Calculated properties

We ran r2SCAN on PdSn (space group Pnma) and found that its principal EFG component Vzz at the Sn site is 7.68 ×10²¹ V/m² and its Sn-site field-gradient asymmetry parameter is 0.79.
When Mg14HfZn (space group Amm2) is calculated with r2SCAN, the principal EFG component Vzz at the Hf site is 4.66 ×10²¹ V/m², the Hf-site field-gradient asymmetry parameter is 0.03, the abs(CQ) for Hf is 379 MHz, the highest nuclear quadrupole resonance frequency of hafnium is 81.3 MHz, the principal EFG component Vzz at the Zn site is -5.86 ×10²¹ V/m² and the Zn-site field-gradient asymmetry parameter is 0.00.
We ran r²SCAN+rVV10 on monoclinic AsClSSn3 (space group P2_1/m) and found that its principal EFG component Vzz at the As site is 3.62 ×10²¹ V/m², its As-site field-gradient asymmetry parameter is 0.61, its abs(CQ) for As is 27.2 MHz, its highest nuclear quadrupole resonance frequency of arsenic is 14.4 MHz, its principal EFG component Vzz at the S site is 2.87 ×10²¹ V/m² and its S-site field-gradient asymmetry parameter is 0.89.
We ran r2SCAN on orthorhombic Al2LaPt (space group Cmcm) and found that its principal EFG component Vzz at the La site is 17.2 ×10²¹ V/m², its La-site field-gradient asymmetry parameter is 0.97, its abs(CQ) for La is 85.7 MHz, its highest nuclear quadrupole resonance frequency of lanthanum is 16.5 MHz, its principal EFG component Vzz at the Al site is 2.52 ×10²¹ V/m² and its Al-site field-gradient asymmetry parameter is 0.16.